Computed values

HSE06 gives Nb7Ta2 [C2/m, No. 12] (at 8 gigapascals) a DOS within ~0.2 eV of EF of 1.077 states/eV per atom.
r²SCAN predicts that CoFePt5 [R3m, No. 160] has a D_calc of 17.86 g/cm^3, a ⟨dNN⟩ of 2.633 angstrom, a cell length a of 2.737 angstrom, a lattice parameter c of 46.88 angstrom and an average of the 12 shortest interatomic distances from the Pt site of 2.761 angstrom.